1. scandium polonide(11-20) surface (space group P6_3/mmc), 6.0 Å film: DFT-LDA calculated electronic band gap 0.0 eV
2. TaCoCuAl(1 1 0) surface (space group P4mm), 9.9 Å film: TASK calculated electronic band gap 0.0 eV